RPBE at r²SCAN's lattice run on wurtzite GaN, substitutional lithium on the gallium site, charge -2, C3v symmetry finished: average distance between the defect Li atom and 4 neighboring N atoms = 1.997 Å